Simulation summary

Formula  Space group  Case  Functional  Result  measured
K3AsSe4  Pnma  -  Boltzmann equation in r2SCAN  r2SCAN BTE coherent share of κ_lat at 300 K 40.85 %; ratio of κ_L in the most conductive direction to that in the least conductive at 300 K (Boltzmann transport, r²SCAN) 1.44; smallest eigenvalue of the κ_L tensor at 300 K (r2SCAN-BTE) 0.30 W/(m·K); mean relative phonon linewidth at 300 K (BTE, r2SCAN) 6.64 %; orientationally averaged κ_lat at 300 K from r2SCAN 0.374 W/(m·K)  -
BaPd2Cd  Pmmn  -  r2SCAN+rVV10  calculated E_gap 0.0 eV  -
rock-salt SrPo  -  temperature: 300, carriers: holes, doping: 19  r²SCAN  P-wave modulus (AMSET input) 58 GPa  -
(0001) LuHgIn surface  P63mc  -  GGA-PBEsol  surface energy σ 1.1 J/m2  -
Pb2IClF2  P4mm  -  r²SCAN  ε_∞ (r2SCAN) 4.99  -
Sr3Fe2O5  Immm  -  r²SCAN  ρ_calc 5.22 g/cm^3; energy above the convex hull of competing phases 49 meV per atom; cohesive energy 5.28 eV atom⁻¹  -
CuIn3Se5  C2221  -  r²SCAN  net spin moment 0.0 μB per atom  -
YNi4Cu8  I4/mmm  -  r2SCAN, from the optical spectrum  free-carrier plasma frequency ω_p 3.96 eV  -
Ca3MgO  Pm-3m  (211) surface  r²SCAN  work function 2.8 eV  -
MoRuBe  Ima2  start: r²SCAN  G₀W₀@r2SCAN  G0W0 quasiparticle weight at the Fermi level (r2SCAN starting point) 0.71; band narrowing at E_F from r2SCAN to G0W0 2 %; width of the occupied bands in r²SCAN-based single-shot GW 8.67 eV  -
Rb2Pd3S4  Fmmm  -  r2SCAN+rVV10  enthalpy of formation -0.9 eV atom⁻¹  -
NiZnGa  P63/mmc  -  anisotropic Eliashberg theory in r2SCAN  superconducting transition temperature from anisotropic Eliashberg theory with the r2SCAN functional 0.0 K  -
Cu2MgSiS4  I-42m  -  r2SCAN+rVV10  enthalpy of formation -0.8 eV atom⁻¹  -
Mn2TaSe6  C2/m  -  r2SCAN+U  enthalpy of formation -0.7 eV atom⁻¹  -
zinc-blende BeO  -  temperature: 300  Boltzmann equation in PET-MAD, on a structure that the potential relaxed and DFT didn't  relative coherence contribution to the lattice thermal conductivity at 300 K (BTE, machine-learned potential) 0.00 %; relative weight of the four-phonon channel in the scattering of phonons that carry heat, from MLIP-based Boltzmann transport at 300 K 4.0 %; MLIP-BTE mean free path Λ_50 at 50% thermal conductivity accumulation at 300 K 70.4 nm; κ_L along a at 300 K (MLIP, BTE) 275.01 W/(m·K); κ_ph,b (300 K, MLIP + BTE) 275.01 W/(m·K); lattice contribution to the c-axis thermal conductivity at 300 K from Boltzmann transport theory with a machine learning potential (MLP) 275.01 W/(m·K)  BeO (P63mc): thermal conductivity = 209 W/(m K) (311 K); BeO (bromellite, P63mc): thermal conductivity = 370 W/(m K) (in the basal plane)
(01-18) Mg3Fe8Cd surface  R3m  -  r²SCAN  surface energy σ 1.6 J/m2  -
Sc5BS4  I4/m  -  r²SCAN  shear modulus G 74 GPa; elastic modulus 179 GPa  -
Al2Te4O11  P21/c  -  r2SCANh  calculated minimum vertical gap between the valence and conduction bands 4.04 eV; calculated electronic band gap E_g with SOC included 3.92 eV; ρ_calc 5.07 g/cm^3; energy above the convex hull of competing phases 1 meV per atom  -
MgZnSi2P4  I-4  -  phonons at Γ and the response to a field (r2SCAN)  relative permittivity ε_r (static, AMSET input) 10.7; effective PO phonon energy ħω_PO 51 meV  -
Ti2TaCo  Fm-3m  -  r2SCAN+rVV10  V/N 15 A^3/atom  -
(10-3) LiMgAg3 surface  P21/m  -  r²SCAN  work function 3.9 eV  -
Co2Ga2Ge  P-3m1  -  r2SCAN+rVV10  net spin moment 0.0 μB per atom  -
TaMnCo4  F-43m  -  OFR2  net spin moment 1.4 μB per atom  -
triclinic CaSi2O5  -  -  r²SCAN  lattice contribution to the thermal conductivity along a at 300 K (Boltzmann transport, r2SCAN functional) 4.79 W/(m·K); component of the lattice thermal conductivity tensor along b at 300 K (DFT-r2SCAN, BTE) 8.78 W/(m·K); phonon thermal conductivity along the c axis at 300 K from r2SCAN Boltzmann transport calculations 6.69 W/(m·K); phonon mean free path at 50% cumulative lattice thermal conductivity at 300 K (BTE, r2SCAN) 37.1 nm; directionally averaged lattice thermal conductivity κ_l at 300 K for a monoisotopic composition (Peierls–Boltzmann equation, r2SCAN) 6.76 W/(m·K); proportion of heat-carrying phonon scattering due to four-phonon interactions in an r2SCAN BTE calculation at 300 K 5.1 %  -
rock-salt SrSe  Fm-3m  -  r2SCAN+rVV10  r2SCAN Boltzmann-transport lattice thermal conductivity κ_l along the best-conducting direction at 300 K 17.67 W/(m·K)  -
Cd4Te2SeS  I-4  -  r2SCAN+rVV10  net spin moment 0.0 μB per atom  -
MgGeAs2  I-42d  -  PBEsol, with HSE06's band energies  percentage of n-type resistivity due to acoustic-phonon scattering, rounded to the nearest 5% 5 %; τ_m (electrons) 250 fs; μ_e (best axis, full e–ph matrix elements) 4100 cm2/V·s; magnitude of the Seebeck coefficient at an electron concentration of 10¹⁸ cm⁻³ in that model 180 μV/K; m*_DOS (electrons, HSE06 bands) 0.11 mₑ; relative contribution of acoustic modes to the resistivity of holes, to the nearest 5% 5 %  -
Ba2CuScO4  P4/mmm  -  Boltzmann equation in r2SCAN+U  coherence fraction κ_C/κ_L at 300 K (r2SCAN+U, BTE) 7.00 %; ratio of maximum to minimum directional lattice thermal conductivity at 300 K from the Boltzmann transport equation with r2SCAN+U 1.28; lowest directional κ_L at 300 K (r2SCAN+U, phonon BTE) 3.40 W/(m·K); average phonon linewidth-to-frequency ratio at 300 K from the Boltzmann transport equation with r2SCAN+U 3.90 %; average lattice thermal conductivity at 300 K from the Boltzmann transport equation with r2SCAN+U 4.03 W/(m·K)  -
HfOS  P213  -  r²SCAN  high-frequency relative permittivity 6.52; wavenumber of the lowest optical phonon at the Γ point 108 1/cm; highest optical phonon frequency for q → 0 including the nonanalytic term 635 1/cm; mean polar phonon frequency 261 1/cm  -
VWO5  P4/n  -  r2SCAN+U+rVV10  V/N 13 A^3/atom  -
HfCuCd2  I4/mmm  -  r²SCAN  bulk modulus B_0 104 GPa  -
Ga4SnSb2Te  I-4  -  r²SCAN  ρ_calc 5.43 g/cm^3; energy above the convex hull of competing phases 23 meV per atom; cohesive energy 2.95 eV atom⁻¹  -